Simulation summary

Calculations on Al₃B₅N₈ (Pmm2) with rev-vdW-DF2 yield a lattice parameter along the a axis of 5.447 Å, a cell parameter along the b axis of 6.535 Å, a length of lattice vector c of 4.824 Å, a crystallographic density D_x of 2.389 g cm⁻³, a ⟨d_NN⟩ of 1.515 Å and a smallest first-neighbour distance of boron of 1.391 Å. Calculations on Ge₂SbAuTe₅ (P3m1) with rev-vdW-DF2 yield a lattice parameter along the a axis of 4.246 Å, a length of lattice vector c of 15.89 Å, a crystallographic density D_x of 7.378 g cm⁻³, a ⟨d_NN⟩ of 2.942 Å, a smallest first-neighbour distance of germanium of 2.946 Å and a maximum distance from Ge to its first-shell neighbors of 3.011 Å. With PBE, we obtain for ordered CdS₀.₂₅Se₀.₂₅Te₀.₅ (R3m) (+4.5% biaxial strain in the (0001) plane) a lattice parameter along the a axis of 4.689 Å, a length of lattice vector c of 42.51 Å, a crystallographic density D_x of 5.022 g cm⁻³, a ⟨d_NN⟩ of 2.731 Å, a smallest first-neighbour distance of tellurium of 2.857 Å and a maximum distance from Te to its first-shell neighbors of 2.870 Å. With PBEsol, we obtain for Cu₂CdSnSe₄ (P3̄m1) (at 5 GPa) a lattice parameter along the a axis of 3.816 Å, a length of lattice vector c of 14.92 Å, a crystallographic density D_x of 5.947 g cm⁻³, a ⟨d_NN⟩ of 2.312 Å and a mean radius of the first coordination shell around the selenium site of 2.189 Å. Experimentally, Cu2CdSnSe4 (tetragonal, I-42m) at ambient pressure has a density of 5.75 g/cm³ (experimental density). With PBE+D3(BJ), we obtain for TaWMo2Se8 (Cm) (+2.25% uniaxial strain along [001]) a lattice parameter along the a axis of 25.85 Å, a cell parameter along the b axis of 3.303 Å, a length of lattice vector c of 5.883 Å, a crystallographic density D_x of 8.069 g cm⁻³, a ⟨d_NN⟩ of 2.545 Å and a smallest first-neighbour distance of molybdenum of 2.537 Å. Calculations on WNbVSi₆ (P2) (-0.8% uniaxial strain along [001]) with PBE yield a lattice parameter along the a axis of 4.667 Å, a cell parameter along the b axis of 6.498 Å, a length of lattice vector c of 4.652 Å, a crystallographic density D_x of 6.700 g cm⁻³, a ⟨d_NN⟩ of 2.518 Å and a smallest first-neighbour distance of niobium of 2.583 Å. Calculations on SrCuMnAs₂ (I4̄m2) with r2SCAN yield a lattice parameter along the a axis of 4.061 Å, a length of lattice vector c of 12.51 Å, a crystallographic density D_x of 5.731 g cm⁻³ and a ⟨d_NN⟩ of 2.658 Å. With PBEsol, we obtain for a two-dimensional structure of ordered W₀.₅Mo₀.₅S₂ (+1.5% uniaxial strain in its plane, at right angles to a shortest lattice vector) a lattice parameter along the a axis of 3.138 Å, a cell parameter along the b axis of 5.736 Å, a ⟨d_NN⟩ of 2.402 Å, an out-of-plane distance between the outermost atoms of 3.454 Å, a smallest first-neighbour distance of molybdenum of 2.373 Å and a maximum distance from Mo to its first-shell neighbors of 2.763 Å. With PBE, we obtain for tetragonal SrWO₄ (at 8 GPa) a lattice parameter along the a axis of 5.336 Å, a length of lattice vector c of 11.60 Å, a crystallographic density D_x of 6.744 g cm⁻³, a ⟨d_NN⟩ of 1.911 Å, a smallest first-neighbour distance of tungsten of 1.791 Å and a maximum distance from W to its first-shell neighbors of 1.791 Å. Experiment gives SrWO4 (scheelite, I41/a) at ambient pressure a = 5.419, c = 11.955 Å (303 K, X-ray powder diffraction) and a density of 6.354 g/cm³. Calculations on BaPd₂SbBi (Pmm2) (-2.4% biaxial strain in the (001) plane) with PBE yield a lattice parameter along the a axis of 4.752 Å, a cell parameter along the b axis of 4.761 Å, a length of lattice vector c of 11.28 Å, a crystallographic density D_x of 8.863 g cm⁻³, a ⟨d_NN⟩ of 2.918 Å and a smallest first-neighbour distance of palladium of 2.716 Å. Calculations on 4H-Au (P63/mmc) with PBEsol yield a lattice parameter along the a axis of 2.888 Å, a length of lattice vector c of 9.574 Å, a crystallographic density D_x of 18.91 g cm⁻³, a ⟨d_NN⟩ of 2.888 Å, a smallest first-neighbour distance of gold of 2.888 Å and a maximum distance from Au to its first-shell neighbors of 2.917 Å. In experiments on Au (fcc, Fm-3m), the density is 19.29 g/cm³ (293 K). Calculations on ordered Hf₀.₅Zr₀.₅MoSi (Pmc2₁) (-0.8% biaxial strain in the (001) plane) with r2SCAN yield a lattice parameter along the a axis of 3.477 Å, a cell parameter along the b axis of 8.130 Å, a length of lattice vector c of 7.000 Å, a crystallographic density D_x of 8.690 g cm⁻³, a ⟨d_NN⟩ of 2.580 Å and a smallest first-neighbour distance of molybdenum of 2.499 Å.